galena (PbS) (space group Fm-3m) | RPBE | calculated smallest valence-to-conduction band gap at the same k-point 0.710 eV [experimental value: smallest direct gap = 0.41 eV (rocksalt, 300 K, direct)]
MoCr₃ (space group Cmmm), uniaxial strain ∥ [010]: +2% | DFT-PBEsol | a-axis lattice constant 2.910 Å | b lattice parameter 4.237 Å | unit cell dimension c 8.046 Å | crystallographic density Dx 8.436 g/cm³ | average nearest-neighbor distance 2.431 Å | shortest Cr–neighbor distance in the first coordination shell 2.385 Å
Cd₃BN₃ (space group P4/mmm) | DFT-r2SCAN | calculated bandgap energy 0.00 eV
Sr₂BiNbO₆ (space group I4/m) | DFT-PBE | volume 15.1 A^3/atom
BaSnZr₂O₆ (space group I4̄2m) | DFT-PBEsol | calculated bandgap energy 2.64 eV
B₆AlSb₇ (space group Cm), uniaxial strain ∥ [100]: +2.4% | PET-OMAD-S+D3(BJ) (machine-learned potential) | E_strain 4.306 meV/atom | longitudinal stress in uniaxial tension (+) or compression (−) 3.135 GPa
Ta₂Si₃C₅ (space group R3m) | DFT-PBEsol | calculated bandgap energy 0.00 eV
ordered In₀.₄Al₀.₆Bi (space group R3m) | HSE03 | calculated bandgap energy 0.00 eV